DFT-HSE06 gives KBa$_4$Sb$_3$O (space group I4/mcm) a calculated bandgap energy of 1.64 eV.
DFT-r2SCAN predicts that Ga$_3$O$_3$N (space group Ima2) has a calculated bandgap energy of 1.59 eV.